At the r2SCAN meta-GGA level, a B dopant on a C site (B(C)) (site 1 of 2) in Zr₅Al₂C₃ in R-3m, no. 166 (1 in every 9 substituted) shows a density of states within about 0.4 eV of the Fermi energy of 0.333 states/eV per atom.

According to r2SCAN meta-GGA, Ge₅Sn in I-4m2, no. 119 (remark: doubtful) has a density of states within about 0.4 eV of the Fermi energy of 0.032 states/eV per atom.